Crystal & System & Method & Remark & Zn 4s share of the extra electron's orbital in the fragmented anion [%] & C 2p share of the extra electron's orbital in the fragmented anion [%] & C 2s share of the extra electron's orbital in the fragmented anion [%] & Share of the extra electron's orbital in the fragmented anion that lies outside the free atoms' occupied shells [%] & Root-mean-square radius of the extra electron's orbital in the fragmented anion [Å] \\
\hline
gaseous ZnEt2(thf) & name: diethyl(tetrahydrofuran)zinc & ωB97M-V//ωB97X-D3(BJ) & the ion is at best metastable & 28 & 14 & 7 & 47 & 2.9 \\